Calculated properties

Q: What does HSE06 on r2SCAN geometries give for an O atom (bonded to 1 In, 1 Ga and 1 Zn; 3.80 Å from the defect) at interstitial H (charge -1; as a hydroxyl; nearest metals Ga at 2.4 Å, In at 2.5 Å, In at 2.6 Å, In at 2.8 Å and Ga at 3.0 Å) in InGaZnO4 in a low-density amorphous state at 4.75 g/cm³ (remark: such values missed their lab check; a learned potential made the glass; it may ionize in a larger cell; metals trap two of the electrons, and in HSE06 such forms are almost never as stable as charge +1)?
A: The ¹⁷O QCC (C_Q) is 4.72 MHz.